DFT results

TaIrRhAl (space group I-4m2) / PBEsol / elastic Debye temperature θD 346.7 K
NbAu3 (space group P4/mmm, tetragonal) / PBEsol / elastic Debye temperature θD 222.1 K
InAlO3 (space group R3c, rhombohedral) / PBEsol / elastic Debye temperature θD 619.8 K
SrSiN2 (space group I-42d) / PBEsol / elastic Debye temperature θD 557.7 K
CdMg4S2Se3 (space group R3m, rhombohedral) / PBEsol / elastic Debye temperature θD 249.6 K
RbPCl3F (space group P1) / r²SCAN / elastic Debye temperature θD 126.0 K
V4C3 (space group C2/m, monoclinic) / PBEsol / elastic Debye temperature θD 778.3 K
VWP2 (space group Pmc21, orthorhombic) / PBEsol / elastic Debye temperature θD 529.1 K